First-principles data

formula, space group, theory, density [g/cm³], energy above competing phases [meV/atom], states at Fermi level [per eV per atom]
Ir2O3, Pm, DFT (r2SCAN), 12.93, 68, 0.54